Computed values

A Hf atom (bonded to 1 H at 1.80 Å and 5 O at 2.04 to 2.27 Å; bonded to the added H; 1.0 Å into the amorphous Hf0.5Zr0.5O2 from the interface) at interstitial H (charge -1; 0.5 Å into the amorphous SiO2 from the interface) in a stack of amorphous Hf0.5Zr0.5O2 on an amorphous SiO2 substrate was studied in HSE06 ΔSCF (remark: atoms' shifts narrowly missed their lab check; one small model of the interface; includes a wider rearrangement of the stack; the frozen core made Hf's shifts 21% too large in test molecules), where its Hf 4f BE shift (reference: mean peak position inside the amorphous Hf0.5Zr0.5O2, defect absent) equals -0.29 eV.

Within PBEsol ΔSCF on r2SCAN geometries, the point defect W(i) in baddeleyite-type HfO2 (charge +4, atom: Hf with 7 O at 2.01 to 2.34 Å and 1 W at 2.51 Å, 2.5 Å from the defect) (remark: such values missed their lab check, which had only other elements; the ground state's spin is unsure; the frozen core may make Hf's shifts 10 to 20% too large) is found to have a Hf 4f core-level shift relative to the perfect crystal of -0.16 eV.

A Hf atom (bonded to 6 O at 2.02 to 2.23 Å; 5.7 Å from the defect's centre; 4.8 Å into the amorphous Hf0.5Zr0.5O2 from the SiO2/Hf0.5Zr0.5O2 interface nearest the channel's upper face) at interstitial H (charge +1; 1.4 Å into the amorphous Hf0.5Zr0.5O2 from the SiO2/Hf0.5Zr0.5O2 interface nearest the channel's lower face) in a stack of Hf0.5Zr0.5O2/SiO2 on Si(001) was studied in r2SCAN ΔSCF on HSE06 geometries (remark: atoms' shifts narrowly missed their lab check; one small model of the interface; a final state kept from drawing electrons into an empty level; the frozen core made Hf's shifts 21% too large in test molecules), where its Hf 4f BE shift (reference: mean peak position inside the amorphous Hf0.5Zr0.5O2, defect absent) equals 0.21 eV.

Within HSE06 ΔSCF, a Hf atom (bonded to 6 O at 1.95 to 2.34 Å; 2.5 Å from the defect's centre; 0.6 Å into the amorphous HfO2 from the SiO2/HfO2 interface nearest the channel's upper face) at an O vacancy (charge +2; 1.6 Å into the amorphous HfO2 from the SiO2/HfO2 interface nearest the channel's upper face) in a stack of HfO2/SiO2 on Si(001) (remark: atoms' shifts narrowly missed their lab check; one small model of the interface; includes a wider rearrangement of the stack; atoms move off their sites; the defect has rebonded away from its first site; a final state kept from drawing electrons into an empty level; the frozen core made Hf's shifts 21% too large in test molecules) is found to have a Hf 4f BE shift (reference: mean peak position inside the amorphous HfO2, defect absent) of 0.10 eV.

Within PBEsol ΔSCF on HSE06+D3(BJ) geometries, a Hf atom (bonded to 6 O at 1.95 to 2.68 Å; 2.5 Å from the defect's centre; 2.5 Å into the amorphous HfO2 from the interface) at an O vacancy (charge +2; 1.1 Å into the amorphous HfO2 from the interface) in a stack of a-HfO2/1L-WS2 heterostructure (remark: atoms' shifts narrowly missed their lab check; one small model of the interface; atoms move off their sites; the defect has rebonded away from its first site; the frozen core made Hf's shifts 21% too large in test molecules) is found to have a Hf 4f CLS vs. the same atom with the defect absent of 0.84 eV, a contribution of initial-state effects to the hafnium 4f XPS shift compared with the same atom without the defect of 0.89 eV and a Hf 4f chemical shift due to final-state effects, relative to the same atom in the defect-free system of -0.05 eV.

Within PBEsol ΔSCF on r2SCAN geometries, the (O(N)–Hf(Al)) defect complex in 2H-AlN (charge -2, atom: Hf with 1 O at 2.09 Å and 3 N at 2.12 to 2.15 Å, part of the defect) (remark: such values missed their lab check, which had only other elements; the frozen core may make Hf's shifts 10 to 20% too large) is found to have a Hf 4f core-level binding energy shift relative to substitutional Hf on the Al site in charge state +1 of -2.74 eV.

A Hf atom (bonded to 7 O at 2.04 to 2.29 Å; bonded to the added O; 3.1 Å into the amorphous HfO2 from the interface) at interstitial O (charge -2; 1.1 Å into the amorphous HfO2 from the interface) in a stack of amorphous HfO2 on amorphous SiO2 was studied in r2SCAN ΔSCF on HSE06 geometries (remark: atoms' shifts narrowly missed their lab check; one small model of the interface; the frozen core made Hf's shifts 21% too large in test molecules), where its Hf 4f CLS vs. the same atom with the defect absent equals -0.89 eV.

A Hf atom (bonded to 6 O at 1.96 to 2.26 Å; 3.0 Å from the defect's centre; 3.0 Å into the amorphous HfO2 from the interface) at an O vacancy with added 2 H (charge +4; 1.8 Å into the amorphous HfO2 from the interface) in a stack of amorphous HfO2 on amorphous InGaZn4O7 was studied in PBEsol ΔSCF on HSE06 geometries (remark: atoms' shifts narrowly missed their lab check; one small model of the interface; includes a wider rearrangement of the stack; the passivant doesn't stay bonded at the defect; the frozen core made Hf's shifts 21% too large in test molecules), where its Hf 4f BE shift (reference: mean peak position inside the amorphous HfO2, defect absent) equals 0.66 eV, its initial-state component of the Hf 4f binding-energy shift, referenced to the average peak position inside the pristine a-HfO2 equals 0.64 eV and its final-state contribution to the Hf 4f core-level shift relative to the mean line inside defect-free amorphous HfO2 equals 0.02 eV.

The (V(Y)–Hf(Y)) defect complex in bixbyite Y2O3 (charge -2, on the Y site with 6 O at 2.28 Å and the Y site with 6 O at 2.25 to 2.33 Å, atom: Hf with 6 O at 1.99 to 2.26 Å, part of the defect) was studied in HSE06 ΔSCF on r2SCAN geometries (remark: such values missed their lab check, which had only other elements; the frozen core may make Hf's shifts 10 to 20% too large), where its Hf 4f core-level binding energy shift relative to substitutional Hf on the Y site in charge state +1 equals -1.10 eV.

Within r2SCAN ΔSCF on HSE06 geometries, a Hf atom (bonded to 6 O at 1.95 to 2.42 Å; 2.2 Å from the defect's centre; 5.0 Å into the amorphous HfO2 from the other interface) at an O vacancy (charge +2; 5.5 Å into the amorphous HfO2 from the interface) in a stack of amorphous HfO2 on amorphous In3GaZn2O8 (remark: atoms' shifts narrowly missed their lab check; one small model of the interface; includes a wider rearrangement of the stack; atoms move off their sites; the frozen core made Hf's shifts 21% too large in test molecules) is found to have a Hf 4f CLS vs. the same atom with the defect absent of 0.63 eV.